DFT results

Calculations on HfSnPt3Se10 [P3m1] with HSE06 hybrid DFT (remark: doubtful: so small a gap may close between the k-points) yield a calculated VBM–CBM gap of 0.0 eV.